formula & space group & case & functional & remark & isotropic ¹¹⁵In hyperfine coupling a [MHz] & axial ¹¹⁵In hyperfine coupling b (A∥ = a + 2b) [MHz] \\
\hline
bixbyite indium(III) oxide & Ia$\bar{3}$ & Mg-on-In substitution complexed with a Zr-on-In substitution, charge +1, spin 1/2, on the In site with 6 O at a mean 2.18 Å and the In site with 6 O at a mean 2.19 Å, about C1 symmetry, nucleus: In with 5 O at 2.09 to 2.19 Å, 2.58 Å from the atom with the most spin & r2SCAN on HSE06 geometries & the isotropic part lacks core polarization & -201 & 1.52 \\